First-principles data

[r²SCAN] C5N4 (space group I-4), temperature: 1200: lattice thermal conductivity κL in the c direction at 1200 K from the phonon BTE with the r2SCAN functional = 56.03 W m-1 K-1